InGaZnO$_4$ (P2/m), chromium-on-gallium substitution (Cr$_{Ga}$), chemically ordered cations, lowest-energy relaxed structure in each charge state by DD-r²SCAN (remark: the supercell may bias an open shell's anisotropy; not checked against measurements) → lowest diagonal component of the elastic dipole tensor in its principal axes, for charge state +2 and a Fermi level at the valence band edge (positive if it swells the crystal) -1.7 eV, second-largest principal value of the elastic dipole tensor P$_{ij}$ at q = +2 with the Fermi level at the valence band edge (positive sign for expansion) 3.2 eV, P$_1$ in the +2 charge state for E$_F$ = E$_v$ (elastic dipole principal values ordered P$_1$ ≥ P$_2$ ≥ P$_3$, positive for dilatation of the crystal) 9.8 eV
a-In-Zn-O (cation ratio In:Zn = 1:3), Zn atom (neighbours O at 1.94, 1.96 and 2.10 Å; H at 1.57 Å; nearest metal Zn at 2.82 Å; 1.57 Å from the defect) at an O vacancy holding one H (charge -1; as H on metal; the missing O was bonded to 1 In and 3 Zn; nearest metals In at 1.4 Å, Zn at 1.8 Å, Zn at 2.1 Å, Zn at 2.7 Å and Zn at 3.3 Å) by r²SCAN ΔSCF (remark: not checked against measurements; a learned potential made the glass; it may ionize in a larger cell; metals trap two of the electrons, and in HSE06 such forms are almost never as stable as charge +1; without the cell's charged background, about 0.2 eV higher per unit of positive charge) → ΔE$_B$(Zn 2p) with respect to the pristine-film Zn average -0.07 eV
gas-phase dissociative electron attachment e⁻ + MoCl3(NMe2) → MoCl3⁻ + NMe2 by r²SCAN-D4//ωB97X-D3(BJ) (remark: not checked against measurements) → thermochemical threshold at 0 K 0.55 eV
Si, carbon–platinum complex (C$_{Si}$–Pt$_{Si}$), charge -1, spin 1/2, about Cs symmetry, nucleus: Si with 1 Pt at 2.34 Å and 3 Si at 2.36 to 2.41 Å, 2.34 Å from the atom with the most spin, mean of 2 alike by PBEsol on HSE06 geometries → N↑ − N↓ in the atom's Voronoi cell 0.034 electrons
amorphous SiO$_2$ slab with an areal density of 4.1 OH per nm², etch step (*O)2SiF(OH) + HF(g) → (*O)SiF2(OH) + *OH (HF breaking the Si-O back bond), initial Si site coordination: 1 F at 1.59 Å + 3 O at 1.59/1.61/1.63 Å, A$_{cell}$ = 1.45 nm² by ωB97M-V//r²SCAN+rVV10 (remark: r2SCAN+rVV10 missed its lab check on barriers; a higher saddle may lie on the way; one patch of a glass that a learned potential made; one site of one small amorphous model; the reference surface relaxed to a lower form; the surface is metastable, as it has a lower form) → activation barrier relative to the adsorbed state 1.16 eV, saddle-point energy relative to the separated reactants 0.44 eV, E$_a$,rev 0.82 eV
the gas-phase reaction ScCl3(thf) → ScCl3 + THF, thf: tetrahydrofuran by a collision-limit estimate on ωB97M(2)//PBE0-D3(BJ) (remark: not checked against measurements) → common logarithm of an upper bound on the high-pressure-limit rate constant in s⁻¹ at 200 °C -0.4, common logarithm of an upper bound on the high-pressure-limit rate constant in s⁻¹ at 300 °C 2.8, common logarithm of an upper bound on the high-pressure-limit rate constant in s⁻¹ at 400 °C 5.1
amorphous Si$_3$N$_4$ surface with 4.3 NH$_2$ nm⁻² and 4.3 NH nm⁻², reaction N-H* + AlH3(NMe3) → N-AlH2(NMe3)* + H2 (AlH3(NMe3) = trihydrido(trimethylamine)aluminium), 1.16 nm² of surface per supercell by rev-vdW-DF2//r²SCAN+rVV10 (remark: r2SCAN+rVV10 missed its lab check on barriers; its edge-sharing tetrahedra may be unusually reactive; one patch of a glass that a learned potential made; the slab has a lower form) → activation energy from the adsorbed state 1.29 eV, ΔE‡ relative to the separated reactants 0.29 eV
2H-WSe2 (P63/mmc), Zr on W's site by HSE06 hybrid DFT (remark: less sure for a partly filled d or f shell) → (1−/2−) level relative to the valence band maximum 0.74 eV, (1−/2−) level's depth below the conduction band minimum 0.77 eV
AlN(10-10), with one NH2 on each top Al and one H on each top N, band of the N-H stretch of weakly hydrogen-bonded NH bonded to three Al (one mode per cell) at the reacting site after the step N-H* + HfCl4 → N-HfCl3* + HCl, 0.9 nm² cell by DFT (PBEsol) (remark: the product may have lower forms) → harmonic vibrational frequency 3206 cm⁻¹
H transport along the Σ9 (221) symmetric [1$\bar{1}$0]-tilt grain boundary in face-centered cubic Rh by r2SCAN meta-GGA (remark: this method missed its lab check) → E$_{segr}$ vs the solute in its ground-state site in bulk Rh (<0 = bound) -0.34 eV
otherwise clean GaN(11$\bar{2}$0) surface, reaction CH3* + H* → CH4(g) (recombinative desorption) at two bonded surface atoms (Ga-CH3 and N-H), slab model with a 1.14 nm² lateral cell by HSE06-D3(BJ)//r²SCAN+rVV10 (remark: not checked against measurements) → ΔE$_{rxn}$ (separated products) 0.99 eV, reaction energy with products still adsorbed 0.72 eV, product desorption energy 0.27 eV
amorphous In-Ga-Zn-O (In:Ga:Zn = 4:1:1), O atom (bonded to 3 In and 1 Zn; 2.88 Å from the defect) at an O vacancy holding two H (charge 0; as two H on metals; the missing O was bonded to 3 In and 1 Zn; nearest metals In at 2.1 Å, In at 2.1 Å, In at 2.1 Å, In at 3.3 Å and In at 3.8 Å) by r2SCAN meta-GGA (remark: such values missed their lab check; a learned potential made the glass; includes a lasting rearrangement of the glass) → NQCC C_Q for ¹⁷O 4.80 MHz, EFG tensor asymmetry 0.74
Al$_3$Y (P6$_3$/mmc), Cl substituting for Y in an off-center position by RPBE + defect scattering theory (remark: not checked against measurements; another form has nearly the same energy) → Tr(Δρ$_0$)/(3c) (c → 0) 46.3 μΩ cm per at.%
dissociation of adsorbed Ta(CH$_3$)$_3$Cl$_2$ into adsorbed Ta(CH$_3$)$_2$Cl$_2$ and CH$_3$ on the Si-terminated TaSi$_2$(10$\bar{1}$2) surface by harmonic transition-state theory on rev-vdW-DF2 (remark: this method missed its lab check on barriers; the surface itself rearranges) → log10(k$_{rev}$/s⁻¹) at 300 °C, per site at unit coverages 1.7
MoF$_6$* dissociation to MoF$_5$* + F* on CH$_3$/Mo(110) with 5.3 CH$_3$ species/nm², slab area 1.12 × 10⁻¹⁴ cm² per cell by rev-vdW-DF2 (remark: this method missed its lab check on clean surfaces' barriers; the barrier may be too high, as the path starts above the reactants' lowest state) → activation barrier relative to the adsorbed reactant 0.48 eV, energy of the activated complex relative to the reactant in the gas phase -2.14 eV
Si–Si scission by H2O(l) at SiHF-Si in a Si(100) cluster model (edge site, H-terminated Si10 cage), extra explicit H2O: 3, medium: pure water, mechanism: associative by r²SCAN-D4/SMD//B3LYP-D4 (remark: this method missed its lab check) → free energy of the product complex with respect to the isolated reactants at 25 °C -55.1 kJ/mol
bare rutile SnO2(110), ordered monolayer of the phosphonic acid C18H39O3P (R-PO(OH)2 → RPO3H* + H*, R = octadecyl, H* on a surface anion), molecular coverage 2.33 nm⁻², 1 per periodic cell by rev-vdW-DF2 (remark: not checked against measurements; sensitive to the slab's thickness; protons moved, so the layer isn't quite the equation's product) → reaction energy per molecule relative to the uncoated surface and gas-phase molecules (negative = favorable) -5.06 eV, grafting energy per unit area from the vapour onto the ungrafted surface (negative = favourable) -11.8 eV/nm²
H loss from N$_2$H$_4$* to give NH$_2$NH* and H* on the N-terminated (10$\bar{1}$1) facet of epsilon-TaN by r²SCAN+rVV10//rev-vdW-DF2 (remark: not checked against measurements) → reaction energy with each species adsorbed separately -1.53 eV
SiO$_2$ on the (110) surface of Si$_{0.75}$Ge$_{0.25}$ constrained in plane to the silicon lattice, Si atom (bonded to 4 Si at 2.38 to 2.54 Å; 1.4 Å from the defect's centre; 0.3 Å into the Si0.75Ge0.25 from the interface) at an O vacancy (charge 0; 0.9 Å into the amorphous SiO2 from the interface) in a stack by PBEsol ΔSCF on HSE06 geometries (remark: atoms' shifts narrowly missed their lab check; one small model of the interface; the frozen core made Si's shifts 12% too large in test molecules) → Si 2p core-level shift relative to the same atom in the defect-free structure -0.54 eV, Si 2p initial-state shift referenced to the same atom without the defect -0.24 eV, Si 2p ΔBE, final-state part (with defect minus without, same atom) -0.30 eV
gaseous FeCpCl(CO)⁺, cation of: carbonylchloro(cyclopentadienyl)iron by ωB97M-V//ωB97X-D3(BJ) → GS spin multiplicity 4
gas-phase ion-pair formation e⁻ + AlH2(NMe2) → AlH(NMe2)⁺ + H⁻ + e⁻ by r²SCAN-D4//ωB97X-D3(BJ) (remark: not checked against measurements) → thermochemical threshold at 0 K 9.61 eV
NF + Cl⁻ channel of DEA to gaseous NFCl by CCSD(T)//ωB97X-D3(BJ) (remark: not checked against measurements) → thermochemical threshold at 0 K -1.58 eV
Sc$_4$Ir$_7$Si$_6$ (Im$\bar{3}$m), relaxed using the r2SCAN functional by r²SCAN + Boltzmann transport with a constant relaxation time (remark: this method missed its lab check on Hall coefficients for a constant mean free path; the mean Hall coefficient's sign depends on the scattering that is assumed) → weak-field ordinary Hall coefficient at 295 K -1.82 ×10⁻¹⁰ m³/C
aqueous-phase hydrolysis by H2O of the Si–O bond of the SiO_xN_y model cluster Si(NH$_2$)(OH)$_2$-OSiH$_3$, extra explicit H2O: 3, medium: pure water, mechanism: associative by ωB97M-V/SMD//B3LYP-D4 (remark: this method missed its lab check; the change with temperature is unreliable; probably overstates the barrier, as another protonated group would leave first) → largest free energy barrier at 80 °C measured from the reactants or any preceding minimum 70.9 kJ/mol, common logarithm of the transition-state theory (TST) rate per bond per second in pure water at 80 °C 2.4, largest free energy barrier at 160 °C measured from the reactants or any preceding minimum 83.9 kJ/mol, common logarithm of the transition-state theory (TST) rate per bond per second in pure water at 160 °C 2.8
amorphous HfO$_2$ with 6.7 OH per 100 Å² of surface, dichlorobis(cyclopentadienyl)hafnium adsorbed on a full inhibitor layer of aniline (bound by aniline + OH* → C6H6N* + H2O; 4.2 per nm²), 1.19 nm² supercell, gas pressure 10 Pa by transition-state theory on HSE06-D3(BJ)//r²SCAN+rVV10 (remark: not checked against measurements; one patch of a glass that a learned potential made; with estimated vibrations) → log10 of the equilibrium site occupancy (fraction of sites) by the intact molecule at 250 °C, neglecting reactions -7.1
the gas-phase ion-pair formation e⁻ + LuF2 → LuF⁺ + F⁻ + e⁻ by B2GP-PLYP-D3(BJ)//ωB97X-D3(BJ) (remark: not checked against measurements) → thermochemical threshold at 0 K 9.48 eV
bare bixbyite In2O3(111), reaction InCl3* + pyridine(g) → InCl3(py)* (py = pyridine) at a top In atom (originally bonded to 5 O), 1.78 nm² cell by r²SCAN+rVV10 (remark: not checked against measurements; a state may be metastable; the last uptake includes an O atom's return to its site) → ligand-uptake reaction energy -0.91 eV
Mo(PF$_3$)$_5$(ads) → Mo(PF$_3$)$_4$(ads) + PF$_3$(ads) on Si-terminated t-MoSi$_2$(112) by harmonic transition-state theory on r²SCAN+rVV10//rev-vdW-DF2 (remark: the same calculation in rev-vdW-DF2 missed its lab check on barriers; the surface itself rearranges) → log10(k$_{rev}$/s⁻¹) at 300 °C, per site at unit coverages 0.9
amorphous In-Zn oxide (In:Zn = 1:1), O atom (bonded to 3 In and 1 Zn; 4.00 Å from the defect) at an O vacancy (charge +2; the missing O was bonded to 3 In; nearest metals In at 1.9 Å, In at 2.1 Å, In at 2.6 Å, Zn at 2.9 Å and Zn at 3.3 Å) by LAK on r²SCAN geometries (remark: such values missed their lab check; a learned potential made the glass) → NQCC C_Q for ¹⁷O -2.01 MHz
monoclinic ZrO$_2$ (P2$_1$/c), native zirconium interstitial (Zr$_{i}$), charge -1, spin 1/2, about C1 symmetry, nucleus: Zr with 7 O at 2.10 to 2.36 Å and 1 Zr at 2.63 Å, 5.11 Å from the atom with the most spin by PBEsol on HSE06 geometries (remark: not checked against measurements) → ⁹¹Zr quadrupole coupling constant C$_Q$ 40.2 MHz
Ti(0001) with one Ti atom 2.2 Å below the surface replaced by B by rev-vdW-DF2 (remark: this method missed its lab check on pure metals; magnetic, but relaxed without spin) → B-on-Ti defect formation energy E$_f$ (chemical potentials: gas-phase BH$_3$ − 3/2 H$_2$ for B, elemental solid for Ti) -0.99 eV, ΔE$_{seg}$ (this site minus the equivalent site at 4.5 Å depth) -0.24 eV
aqueous-phase equilibrium with reactants [Cu(C$_2$H$_7$NO)(H$_2$O)$_2$]⁺ + C$_2$H$_7$NO and products [Cu(C$_2$H$_7$NO)$_2$]⁺ + 2 H$_2$O, ligand, in any protonation state: ethanolamine by LC-ωPBE-D3(BJ)/SMD//B3LYP-D4 with no outer waters (remark: the same calculation in ωB97M-V/SMD missed its lab check; the method's mean absolute error on like measurements is 8.8 log units) → log10 of the stability constant at 25 °C 9.6